Computed values

compound & symmetry & theory & result \\
\hline
Y6WO12 & R-3 & r2SCAN meta-GGA & energy of the self-trapped hole level above the valence band maximum 1.98 eV; energy gain upon hole self-trapping 0.74 eV; O-centered hole polaron level depth 1.98 eV \\
Cd$_{2}$BeO$_{3}$ & Cmc2$_{1}$ & r2SCAN meta-GGA & energy of the self-trapped hole level above the valence band maximum 0.61 eV; energy gain upon hole self-trapping 0.081 eV \\
monoclinic aluminum niobate & - & r2SCAN meta-GGA & energy of the self-trapped hole level above the valence band maximum 1.77 eV; energy gain upon hole self-trapping 0.558 eV \\
CsHf2(AsO4)3 & R-3c & r2SCAN meta-GGA & energy of the self-trapped hole level above the valence band maximum 2.42 eV; energy gain upon hole self-trapping 0.888 eV \\
Ba$_{3}$In$_{4}$O$_{9}$ & R32 & r2SCAN meta-GGA & energy of the self-trapped hole level above the valence band maximum 1.48 eV; energy gain upon hole self-trapping 0.64 eV; O-centered hole polaron level depth 1.48 eV \\
HfTeO$_{5}$ & C2/c & r2SCAN meta-GGA & energy of the self-trapped hole level above the valence band maximum 1.72 eV; energy gain upon hole self-trapping 0.47 eV \\
BiGa$_{2}$S$_{4}$ & P4/nnc & r2SCAN+rVV10 & energy of the self-trapped hole level above the valence band maximum 0.94 eV; energy gain upon hole self-trapping 0.31 eV \\
CsBe$_{4}$(BO$_{3}$)$_{3}$ & Pnma & r2SCAN meta-GGA & energy of the self-trapped hole level above the valence band maximum 2.54 eV; energy gain upon hole self-trapping 1.10 eV \\
tetragonal KN3 & I4/mcm & r2SCAN+rVV10 & energy of the self-trapped hole level above the valence band maximum 0.99 eV; energy gain upon hole self-trapping 0.37 eV \\
Zr$_{4}$O$_{5}$N$_{2}$ & I4cm & r2SCAN+rVV10 & energy of the self-trapped hole level above the valence band maximum 0.65 eV; energy gain upon hole self-trapping 0.225 eV \\
ordered Sn$_{0.5}$Ge$_{0.5}$O$_{2}$ & Cmmm & r2SCAN meta-GGA & energy of the self-trapped hole level above the valence band maximum 1.43 eV; energy gain upon hole self-trapping 0.302 eV \\
tristrontium aluminate & I4/mmm & r2SCAN meta-GGA & energy of the self-trapped hole level above the valence band maximum 0.96 eV; energy gain upon hole self-trapping 0.26 eV \\
ferroelectric LiTaO3 & R3c & r2SCAN+rVV10 & energy of the self-trapped hole level above the valence band maximum 2.22 eV; energy gain upon hole self-trapping 0.78 eV; O-centered hole polaron level depth 2.22 eV \\
olivine-type Mg$_{2}$SiS$_{4}$ & Pnma & r2SCAN+rVV10 & energy of the self-trapped hole level above the valence band maximum 0.73 eV; energy gain upon hole self-trapping 0.052 eV \\
Ba$_{4}$Ti$_{3}$O$_{10}$ & Fmm2 & r2SCAN meta-GGA & energy of the self-trapped hole level above the valence band maximum 1.24 eV; energy gain upon hole self-trapping 0.42 eV; O-centered hole polaron level depth 1.24 eV \\
cesium hexachlorogermanate & Fm$\bar{3}$m & r2SCAN+rVV10 & energy of the self-trapped hole level above the valence band maximum 2.12 eV; energy gain upon hole self-trapping 0.66 eV \\
trirutile magnesium antimonate & - & r2SCAN meta-GGA & energy of the self-trapped hole level above the valence band maximum 1.26 eV; energy gain upon hole self-trapping 0.20 eV \\
HfSiO4 & I41/amd & r2SCAN meta-GGA & energy of the self-trapped hole level above the valence band maximum 1.36 eV; energy gain upon hole self-trapping 0.36 eV; O-centered hole polaron level depth 1.36 eV \\
HfSi$_{2}$O$_{6}$ & C2/c & r2SCAN meta-GGA & energy of the self-trapped hole level above the valence band maximum 2.38 eV; energy gain upon hole self-trapping 0.83 eV \\
SrTiSi2O7 & Cmcm & r2SCAN meta-GGA & energy of the self-trapped hole level above the valence band maximum 2.10 eV; energy gain upon hole self-trapping 0.815 eV \\
cesium magnesium hexacyanoferrate(II) & Fm$\bar{3}$m & r2SCAN+rVV10 & energy of the self-trapped hole level above the valence band maximum 0.97 eV; energy gain upon hole self-trapping 0.42 eV \\
wurtz-stannite Li$_{2}$CdSnS$_{4}$ & - & r2SCAN meta-GGA & energy of the self-trapped hole level above the valence band maximum 0.77 eV; energy gain upon hole self-trapping 0.114 eV \\
(NH$_{4}$)$_{2}$TiCl$_{6}$ & Fm$\bar{3}$m & r2SCAN+rVV10 & energy of the self-trapped hole level above the valence band maximum 2.30 eV; energy gain upon hole self-trapping 0.708 eV \\
CaZn(CO3)2 & R-3 & r2SCAN meta-GGA & energy of the self-trapped hole level above the valence band maximum 1.90 eV; energy gain upon hole self-trapping 0.773 eV \\